Calculated properties

[DFT (PBEsol)] Fr2NiF6 (space group Fm-3m, cubic): conduction-band effective mass = 5.15 mₑ
[DFT (PBEsol)] GaAlPAs (space group P3m1, trigonal): conduction-band effective mass = 0.10 mₑ
[r2SCAN meta-GGA] CuAl3P2S2 (space group P-4m2) (remark: doubtful): conduction-band effective mass = 0.41 mₑ
[MN12-SX] 1T-hafnium diselenide (space group P-3m1, trigonal), -1.5% uniaxial strain along [0001]: conduction-band effective mass = 0.52 mₑ
[DFT-LDA] zirconium trisulfide (space group Cmcm, orthorhombic), at 3 GPa: conduction-band effective mass = 0.71 mₑ
[TPSS] WTeO6 (space group Cmmm, orthorhombic): conduction-band effective mass = 0.39 mₑ
[rev-vdW-DF2] CoI3 (space group C2/m, monoclinic), +1.6% uniaxial strain along [010] (remark: doubtful): conduction-band effective mass = 1.09 mₑ
[r2SCAN meta-GGA] Cs4MgCdGe2 (space group C2/m): conduction-band effective mass = 0.45 mₑ
[r2SCAN+rVV10] Sr2ZnO2Cl2 (space group C2/m, monoclinic): conduction-band effective mass = 0.43 mₑ
[OFR2] Cs2SnClBr5 (space group I4mm, tetragonal): conduction-band effective mass = 0.39 mₑ
[WC] Rb2KAu3Bi2 (space group R-3m, rhombohedral): conduction-band effective mass = 0.31 mₑ
[DFT (PBEsol)] CaBeNH (space group P3m1, trigonal): conduction-band effective mass = 0.59 mₑ
[DFT (PBEsol)] LiCd2InSe4 (space group I-42m): conduction-band effective mass = 0.13 mₑ
[DFT (PBEsol)] Al6AsP5 (space group Cm, monoclinic), -2% uniaxial strain along [001]: conduction-band effective mass = 0.32 mₑ
[DFT-LDA] Cu4Ca2SiGeS8 (space group Amm2) (remark: doubtful): conduction-band effective mass = 0.31 mₑ
[r2SCAN meta-GGA] Tl3SbBr6 (space group Fm-3m): conduction-band effective mass = 0.18 mₑ
[rVV10] C6FI2N3O6 (space group C2, monoclinic), at 1 GPa (remark: doubtful): conduction-band effective mass = 4.16 mₑ
[HSE06 hybrid DFT] Rb2TaSBr5 (space group I4mm, tetragonal) (remark: doubtful): conduction-band effective mass = 1.37 mₑ
[HSE06+D3] C3H5NS2 (space group P-1, triclinic), at 1.5 GPa: conduction-band effective mass = 2.69 mₑ
[DFT (PBEsol)] calcium titanate (space group Amm2, orthorhombic): conduction-band effective mass = 0.71 mₑ
[vdW-DF2] hexabromodisilane (space group R-3, rhombohedral), on the lattice of SiI3: conduction-band effective mass = 1.51 mₑ
[PBEsol+D3(BJ)] Cs4Na2SbP (space group P-6m2, hexagonal): conduction-band effective mass = 0.18 mₑ
[TASK] oxygen (space group C2/m, monoclinic), at 1.5 GPa (remark: doubtful): conduction-band effective mass = 1.78 mₑ
[r2SCAN+D3(BJ)] Al2Se3S2 (space group Cm, monoclinic), +1% uniaxial strain along [010]: conduction-band effective mass = 0.65 mₑ
[LMBJ] GaAlBSb3 (space group Cc, monoclinic), P1 order with 71% unlike pairs: conduction-band effective mass = 0.30 mₑ
[DFT (PBEsol)] ScInGaAlSe6 (space group R3) (remark: doubtful): conduction-band effective mass = 0.13 mₑ
[MS-PBEl] Nb2Co2SiGe (space group P-4m2), +1.2% uniaxial strain along [001] (remark: doubtful): conduction-band effective mass = 0.26 mₑ
[PBEsol+D3(BJ)] Mg2SeS (space group P-4m2), -3% uniaxial strain along [100], other dimensions held: conduction-band effective mass = 0.26 mₑ
[r2SCAN+D3(BJ)] ordered GeS0.8Se1.2 (space group C2/m, monoclinic) (remark: doubtful: the gap is so narrow that the bands may be inverted): conduction-band effective mass = 0.31 mₑ
[PBEsol+D3] SrZnC2O6 (space group R-3, rhombohedral): conduction-band effective mass = 1.03 mₑ
[rVV10] MgTiN2 (space group P3m1, trigonal) (remark: doubtful): conduction-band effective mass = 1.29 mₑ
[r2SCAN meta-GGA] In4AlP4As (space group I-4m2, tetragonal): conduction-band effective mass = 0.10 mₑ